Calculated properties

We ran ωB97X-D3(BJ) on gaseous SnH3(NHtBu)⁺ (doublet, cation of: (tert-butylamido)trihydridotin) and found that its Sn partial atomic charge (Hirshfeld) is 0.60 e, its stockholder (Hirshfeld) charge on each H atom attached solely to the central Sn is -0.03 e, its Hirshfeld charge on the tert-butylamido ligand is 0.51 e, its integrated spin density on the Sn atom (Hirshfeld partitioning) is 0.03, its integrated spin density per monoatomic H ligand of the central Sn (Hirshfeld partitioning) is 0.01 and its Hirshfeld spin population on the tert-butylamido ligand is 0.95. We ran HISS on an O vacancy in the interfacial region of orthorhombic Hf0.5Zr0.5O2(100) on amorphous SiO2 (1.8 Å into the amorphous SiO2 from interface 1, total charge 0, reaction: Si-Si + a free H atom → Si• + H-Si, or a bridge of H) (remark: one path at one site in one model; an end point may not be fully relaxed; may include a change elsewhere in the stack; not checked against measurements) and found that its energy of the initial state relative to the neutral site alone and a free H atom is 0.07 eV and its energy of the transition state relative to the neutral site alone and a free H atom is 0.13 eV. When the reaction Rh(chd)* → Rh* + chd* on Rh(211) (chd: 1,3-cyclohexadiene) is calculated with optB88-vdW//rev-vdW-DF2 (remark: the same calculation in rev-vdW-DF2 missed its lab check), the E_a from the adsorbed reactant is 0.81 eV. When C on O's site in monoclinic HfO2 (P21/c) (charge -1, spin 1/2, on the O site with 4 Hf at a mean 2.20 Å, about C1 symmetry, nucleus: Hf with 6 O at 2.08 to 2.24 Å and 1 C at 2.20 Å, 2.2 Å from the atom with the most spin) is calculated with PBEsol on HSE06 geometries (remark: this charge is never the stable one), the atomic spin population (Voronoi partitioning) is 0.002 electrons. We ran RPBE on an isolated Mo adatom on C2/m-phase Al8Mo3(001) with Al surface termination (most stable ideal bulk termination, β = 101° cell setting) (remark: the same calculation in r2SCAN missed its lab check on pure metals' adatoms; a lower path may exist; uses lower magnetic states in which it wasn't relaxed) and found that its migration barrier across [0-10] is 2.00 eV and its sum of formation and migration energies for diffusion across [0-10], stoichiometric composition at 300 °C is 2.64 eV. When IrF* + H* → Ir* + HF* on IrAl(110) (mixed Al/Ir termination) is calculated with optB88-vdW//rev-vdW-DF2 (remark: the same calculation in rev-vdW-DF2 missed its lab check; the saddle is only one stage's, and another may be higher; DFT didn't follow the whole path), the activation energy relative to the separately adsorbed reactants is 1.35 eV. We ran ωB97X-D3(BJ) on gaseous W(CO)2(PH3) (name: dicarbonyl(phosphine)tungsten) and found that its centre-to-ligand W–C distance is 1.896 Å, its r(W-P) is 2.292 Å, its carbon–tungsten–carbon angle is 86 degrees and its C-W-P bond angle is 86 degrees. We ran HSE06+rVV10 on r2SCAN+rVV10 geometries on isolated Pd atom on substrate-free 1H-MoSe2 single layer with two side-by-side through-thickness Se divacancies (remark: not checked against measurements; leaving the opening costs more) and found that its barrier to cross the sheet from its landing position is 0.22 eV. We ran CCSD(T)//ωB97X-D3(BJ) on Sr–O bond cleavage on electron attachment to gas-phase SrO giving O⁻ and neutral Sr (remark: not checked against measurements) and found that its 0 K thermochemical threshold energy is 2.72 eV. When polar orthorhombic (Pca21) ZrO2 with La on 3.12% of the cation sites and Nb on 3.12% of the cation sites (stress-free, one quasi-random Zr30LaNbO64 cell, uniform polarization reversal with oxygen crossing the cation planes, through Pbcm) is calculated with r²SCAN (remark: not checked against measurements), the switching barrier E_b is 137.3 meV per formula unit, the end-point energy difference of the switching path (final minus initial) at fixed dopant arrangement is 0.7 meV per formula unit and the P_sp (half the switching charge along c) is 68.5 μC cm⁻². When gaseous Al(acac)3 (name: tris(acetylacetonato)aluminium) is calculated with ωB97X-D3(BJ), the Al partial atomic charge (Hirshfeld) is 0.45 e and the Hirshfeld charge on each acetylacetonato ligand is -0.15 e. We ran r²SCAN on an In atom (bonded to 4 O and 1 H; to 5 O without the defect; 1.93 Å from the defect) at an O vacancy holding two H (charge 0; as two H on metals; the missing O was bonded to 2 In and 2 Zn; nearest metals Zn at 1.9 Å, In at 2.1 Å, In at 2.2 Å, Zn at 3.0 Å and Zn at 3.3 Å) in amorphous oxide of In and Zn in the atomic ratio 1:2 (remark: not checked against measurements; a learned potential made the glass; with the core hole its sign may differ) and found that its In 1s BE shift (initial state only) vs. mean In BE of the defect-free film is 0.12 eV and its initial-state contribution to the In 1s binding energy shift, referenced to the same atom with no defect present is 0.42 eV. When N2 adsorbed on the Mo(321) surface is calculated with detailed balance with unit sticking on optB88-vdW//rev-vdW-DF2 (remark: the same calculation in rev-vdW-DF2 missed its lab check on binding energies), the log10 k_des(200 °C) in s⁻¹ is -2.1, the log10 k_des(300 °C) in s⁻¹ is 1.2 and the log10 k_des(400 °C) in s⁻¹ is 3.5. When CN on CsCl-type RuSi(110) with mixed Ru/Si termination (lateral cell area: 0.97 nm²) is calculated with rev-vdW-DF2 (remark: the surface itself rearranges; lies above a mixture of thinner and denser layers in rev-vdW-DF2), the WF at 7.2 per nm² is 7.17 eV, the mean Bader charge per adsorbate at 7.2 per nm² is -0.74 e, the WF at 9.3 per nm² is 7.70 eV, the mean Bader charge per adsorbate at 9.3 per nm² is -0.77 e, the WF at 10.3 per nm² is 8.47 eV and the mean Bader charge per adsorbate at 10.3 per nm² is -0.72 e. We ran detailed balance with unit sticking on rev-vdW-DF2 on surface-bound CH3OH on silicon-terminated tetragonal MoSi2(112) (remark: this method missed its lab check on binding energies) and found that its log10 k_des(200 °C) in s⁻¹ is 9.5, its log10 k_des(300 °C) in s⁻¹ is 10.6 and its log10 k_des(400 °C) in s⁻¹ is 11.4. We ran HSE06 on F_O-F_O in alpha-quartz silica (charge -1, spin 1/2, about C1 symmetry, nucleus: Si with 4 O at 1.58 to 1.63 Å, 3.14 Å from the atom with the most spin) (remark: this charge is never the stable one) and found that its atomic spin population (Voronoi partitioning) is 0.009 electrons, its net s-electron spin within the atom's projector augmented-wave sphere is 0.003 electrons, its integrated p spin density inside the atomic PAW sphere is 0.004 electrons and its d-projected spin magnetization within the atom's PAW sphere is 0.002 electrons. When Cu(111)-supported Nb2 cluster (most stable structure located, not reacted with the substrate) is calculated with r2SCAN+rVV10 (remark: this method missed its lab check), the energy released per atom when isolated adatoms aggregate into the cluster (positive if exothermic) is 1.17 eV, the energy cost of splitting off one atom as an isolated adatom is 2.35 eV, the E_f/atom, referenced to the bulk metal is 2.16 eV and the average binding energy per atom of the supported cluster, free-atom reference (positive = bound) is 4.60 eV. We ran transition-state theory on ωB97M-V//PBE0-D3(BJ) on the gas-phase reaction Se(iBu)2 → SeH(iBu) + Me2C=CH2 (remark: not checked against measurements) and found that its log10[k∞(200 °C)/s⁻¹] is -17.9, its log10[k∞(300 °C)/s⁻¹] is -12.2 and its log10[k∞(400 °C)/s⁻¹] is -8.2. When the 180° domain wall on (11-20) in wurtzite AgI (the armchair inversion boundary, at -3% biaxial strain across the polar axis) is calculated with r²SCAN (remark: not checked against measurements; a lower form on the path isn't counted), the domain wall energy density is 8.2 mJ/m² and the domain-wall motion barrier per unit wall area is 28.4 mJ/m². When SiI3OCH3* → SiI2OCH3* + I* on the Si-terminated TaSi2(10-12) surface is calculated with harmonic transition-state theory on rev-vdW-DF2 (remark: this method missed its lab check on barriers), the 200 °C forward rate constant, log10(k/s⁻¹) is 10.5, the 300 °C forward rate constant, log10(k/s⁻¹) is 10.9, the 400 °C forward rate constant, log10(k/s⁻¹) is 11.2 and the log10 of the probability of reaction per surface impingement from the gas at 300 °C is -1.6. We ran B2GP-PLYP-D3(BJ)//ωB97X-D3(BJ) on gaseous ZnEt2(OMe2) (name: (dimethyl ether)diethylzinc) (remark: not checked against measurements; more diffuse functions might bind the anion more; the ion is at best metastable; a dipole-bound anion wouldn't show in this basis) and found that its adiabatic electron affinity (anion is a weakly bound complex of fragments) is -0.58 eV. We ran r2SCAN-D4/SMD//B3LYP-D4 with 12 explicit outer waters on the ionic dissociation of C2HF3O2 in liquid H2O yielding C2F3O2⁻ + H⁺ (ligand, in any protonation state: trifluoroacetate) (remark: the method's mean absolute error on like measurements is 2.0 log units; a species often fell apart among outer waters) and found that its pKa value at 25 °C is -1.1. When the rupture by HF in an aqueous medium of the silicon-silicon bond in the SiH(GeH3)(SiH3)-SiH3 cluster used to model SiGe (1 M etchant, 3 more waters treated explicitly, associative channel) is calculated with ωB97M-V/SMD//B3LYP-D4 (remark: this method missed its lab check; the change with temperature is unreliable), the Gibbs free energy of activation ΔG‡ at 80 °C for the greatest climb from the reactants or any previously reached minimum is 129.5 kJ mol⁻¹ and the log10 of the reaction rate per bond in 1/s from the Eyring equation at 80 °C with 1 M etchant is -6.3. When wz-GaN with a cation-site Sc concentration of 41.7% (stress-free, single Ga28Sc20N48 special quasirandom structure, collective polarization reversal through the hexagonal-BN-like intermediate) is calculated with LDA (remark: the same calculation in r2SCAN+rVV10 missed its lab check; real films switch at far lower fields), the intrinsic E_c from the steepest slope of the path (forward) is 11.6 MV/cm and the homogeneous-switching coercive field from the path's steepest slope, backward is 11.7 MV/cm.